First-principles data

MgMn2F6 [R-3], (0001) facet, 20.3 Å thin film by r2SCAN+rVV10 (remark: doubtful: the cell's symmetry or starting geometry may have kept it from a lower structure) => E_vac − E_VBM 6.7 eV
HgSbTeI [Cm], (010) facet, 6.4 Å thin film by rVV10 => E_vac − E_VBM 5.1 eV
SnGe3 [C2], (100) facet, 4.2 Å layer with hydrogen surface passivation by LDA => E_vac − E_VBM 4.9 eV
In2PSb [Cm], (010) surface, 4.4 Å film by HSE06 => E_vac − E_VBM 5.4 eV
Pb3CdS2Se2 [R-3m], (10-10) facet, 6.0 Å thin film by LDA => E_vac − E_VBM 5.0 eV
Sr2CoCuP2 [P-6m2], (11-20) facet, 7.8 Å thin film by HSE06 => E_vac − E_VBM 3.4 eV
KC2N5H4O6 [P1], 2D sheet, 2 monolayers by LDA (remark: doubtful) => E_vac − E_VBM 5.8 eV
MgSn2Sb2 [Cmc2_1], (110) facet, 9.1 Å thin film by LDA => E_vac − E_VBM 4.3 eV
CdAlAsSe [R3m], (11-20) facet, 8.2 Å thin film by r2SCAN => E_vac − E_VBM 5.9 eV
InCu3O2 [Cmce], (110) surface, 9.2 Å film by N12 => E_vac − E_VBM 4.5 eV
RbAlS2 [Ama2], (110) facet, 13.1 Å thin film by N12 => E_vac − E_VBM 5.1 eV
GaAl3N2P2 [Cm], (010) facet, 5.2 Å thin film by MS-PBEl => E_vac − E_VBM 5.4 eV
Ag2HgGeTe4 [I-42m], (100) facet, 12.7 Å thin film by HSE06 => E_vac − E_VBM 5.9 eV
PtS2 [Pbca], sheet, 3 layers by HSE06 => E_vac − E_VBM 5.9 eV
GaNbO4 [I4_1md], (110) facet, 9.3 Å thin film by vdW-DF3-opt2 => E_vac − E_VBM 8.1 eV
BaHAt [P4/nmm], (100) facet, 11.8 Å thin film by mBEEF => E_vac − E_VBM 5.0 eV